{"compound": "Pb₂SnSeTe₂", "space_group": "P1, triclinic", "system": "neutral Se vacancy (next to 3 Pb and 3 Sn), vs. pure elements, 24 atoms/cell", "method": "hybrid DFT (HSE06)", "remark": "doubtful: it includes the strain energy of another functional's geometry", "defect formation enthalpy ΔH_f [eV]": 2.32}
{"compound": "Pb₆SSe₃Te₂", "space_group": "C2/m, monoclinic", "system": "neutral Pb self-interstitial, vs. pure elements, 36 atoms/cell", "method": "hybrid DFT (HSE06)", "remark": "doubtful", "defect formation enthalpy ΔH_f [eV]": 2.24}